Computed values

crystal  symmetry  system  functional  remark  specific surface energy [J m⁻²]
CdHg2S3(11-20) slab  P3m1, no. 156  8.3 Å thick layer  TPSS  doubtful: it includes the strain energy of another functional's geometry  0.2
ZnWO4  P2/c  (001) surface, 5.0 Å film  PET-MAD-S 1.6 (machine-learned potential)  -  0.7